Calculated properties

At the HSE06 level, a N-on-O substitution (NO) in rhombohedral ZnInGaO4 (R3m) (ordered cell, site: O, coordination: 3 Ga + 1 Zn, defect charge: 0, unpaired electrons: 1) shows a d(N–Ga) for the 3 closest Ga atoms of 1.93 Å, a force constant k of the N–Ga stretch (3 nearest Ga atoms) of 9.7 eV/Å², a nearest-neighbor N–Zn distance of 2.57 Å and a bond-stretching force constant k between N and its nearest Zn neighbor of -0.6 eV/Å².